Simulation summary

monoclinic ZrO2 [P21/c], La on Zr's site next to Y on Zr's site, in its lowest form at each charge by DFT-HSE06 (remark: the pair may not be bound; not checked against measurements) -> ΔE$_{f}$ (q = -2, E$_{F}$ = E$_{VBM}$) at a hydrostatic volume change ΔV/V$_{0}$ = -1.5% 396 meV, ΔE$_{f}$ (q = -2, E$_{F}$ = E$_{VBM}$) at a hydrostatic volume change ΔV/V$_{0}$ = +1.5% -400 meV, change in defect formation energy at +2% biaxial strain in the (001) plane for charge state -2, with the Fermi level at the VBM -762 meV, ΔE$_{f}$ (q = -2, E$_{F}$ = E$_{VBM}$) at -1% strain under uniaxial stress along [100] 175 meV, ΔE$_{f}$ (q = -2, E$_{F}$ = E$_{VBM}$) at +1% strain under uniaxial stress along [100] -184 meV
HfZrO4 [Pc], Al on Zr's site next to Ta on Hf's site, an ordered alloy, in its lowest form at each charge by DFT-HSE06 (remark: the supercell may bias an open shell's anisotropy; not checked against measurements) -> ΔE$_{f}$ (q = -1, E$_{F}$ = E$_{VBM}$) at a hydrostatic volume change ΔV/V$_{0}$ = -1.5% -108 meV, ΔE$_{f}$ (q = -1, E$_{F}$ = E$_{VBM}$) at a hydrostatic volume change ΔV/V$_{0}$ = +1.5% 98 meV, change in defect formation energy at -2% biaxial strain in the (001) plane for charge state -1, with the Fermi level at the VBM -324 meV, ΔE$_{f}$ (q = -1, E$_{F}$ = E$_{VBM}$) at -1% strain under uniaxial stress along [100] -51 meV, ΔE$_{f}$ (q = -1, E$_{F}$ = E$_{VBM}$) at +1% strain under uniaxial stress along [100] 38 meV
4H-SiC [No. 186], antisite C on the Si sublattice complexed with a B dopant on a Si site, ground-state structure at each charge state q by DFT-HSE06 (remark: not checked against measurements) -> ΔE$_{f}$ (q = 0) at a hydrostatic volume change ΔV/V$_{0}$ = -1.5% -301 meV, ΔE$_{f}$ (q = 0) at a hydrostatic volume change ΔV/V$_{0}$ = +1.5% 286 meV, formation enthalpy change of the defect in charge state 0 with -2% equibiaxial strain in the (001) plane -721 meV, formation enthalpy change of the defect in charge state 0 with +2% equibiaxial strain in the (001) plane 562 meV, strain-induced shift in formation energy for the lowest-energy defect orientation, uniaxial stress along [100], -1% strain, q = 0 -183 meV, strain-induced shift in formation energy for the lowest-energy defect orientation, uniaxial stress along [100], +1% strain, q = 0 67 meV